Formula & Space group & System & Theory & Remark & Result \\
\hline
SnCrInF$_6$ & P3m1 & - & r2SCAN+U+rVV10 & - & layer net moment 3 μB per formula unit; layer thickness between outermost nuclei 3.61 Å; layer strain when freed 0.0 %; layer spacing in the crystal 4.88 Å; shortest contact between layers 3.07 Å \\
double perovskite MnCoNd$_2$O$_6$ & - & (10-1) facet, O-terminated, with O, O and Nd$_2$CoMn beneath & r2SCAN+U & 4f levels left out & empty surface states below conduction bottom 0.62 eV; tensile surface stress averaged over directions 1.2 N/m \\
MgSeO$_4$ & Cmcm & sulfur substituting for oxygen (SO), 8f site at (0, 0.24, 0.04), in equilibrium with the host's decomposition products & r2SCAN with HSE06 band edges & - & formation energy with Fermi level at valence band top (charge +4) 1.65 eV; formation energy with Fermi level at valence band top (charge +3) 2.18 eV; formation energy with Fermi level at valence band top (charge +2) 1.41 eV; formation energy with Fermi level at valence band top (charge +1) 3.71 eV; formation energy with Fermi level at valence band top (charge 0) 7.08 eV; formation energy with Fermi level at valence band top (charge -2) 18.06 eV \\
Nb$_3$Bi$_7$O$_{18}$ & P1 & - & r²SCAN & - & energy above hull 1 meV/atom; cohesive energy 5.03 eV/atom; density 8.20 g/cm³; formation energy with spin-orbit coupling -1.827 eV/atom \\
BeZn$_3$Te$_4$ & I-42m & aluminum substituting for zinc (AlZn), Wyck. 4d, x/a = 0, y/b = 0.5, z/c = 0.25 & DD-RSH-CAM & - & transition level above valence band (+1/-1) 2.48 eV; transition level below conduction band (+1/-1) 0.66 eV; transition level above valence band (-1/-3) 3.09 eV; transition level below conduction band (-1/-3) 0.06 eV \\
SiSeS & P2$_1$/c & aluminum substituting for silicon (AlSi) & r2SCAN+rVV10 with HSE06 band edges & - & zero phonon line (electron capture at charge 0) 2.62 eV; relaxation energy (electron capture at charge 0) 0.66 eV; mean phonon energy (electron capture at charge 0) 33 meV; lower bound on the Huang Rhys factor (electron capture at charge 0) 19.7; classical barrier to nonradiative capture (electron capture at charge 0) 1.46 eV; emission peak if radiative (electron capture at charge 0) 1.96 eV \\
CsAgO & I4/mmm & interstitial Ag, in the growth that favours it most & r2SCAN+rVV10 with HSE06 band edges & - & formation energy with Fermi level in mid gap 1.70 eV \\
WSrON$_2$ & P1 & strontium-on-tungsten antisite defect (SrW), site 1a: 0.64 0.62 0.11 & HSE06 & further charges may be stable & transition level above valence band (0/-1) 0.57 eV; transition level below conduction band (0/-1) 0.84 eV; transition level above valence band (-1/-2) 0.87 eV; transition level below conduction band (-1/-2) 0.54 eV; transition level above valence band (-2/-4) 1.40 eV; transition level below conduction band (-2/-4) 0.01 eV \\